Computed values

Formula  Case  Theory  Remark  Result
CoCp(CO)2 adsorbed on fluorinated monoclinic HfO2(001), with 7.6 bridging F per nm²  undissociated, 0.95 molecules/nm²  rev-vdW-DF2//r2SCAN+rVV10  not checked against measurements; one of several forms of this termination; the surface is metastable, as it has a lower form  E_ads (negative for stable adsorption) -0.77 eV
gas-phase EI fragmentation pathway CoF(CO)2 + e⁻ → Co(CO)2 + F⁺ + 2e⁻  -  B2GP-PLYP-D3(BJ)//ωB97X-D3(BJ)  not checked against measurements; the double hybrid and the other functionals disagree; spin-contaminated  minimum energy thermochemically required for the reaction at 0 K 20.92 eV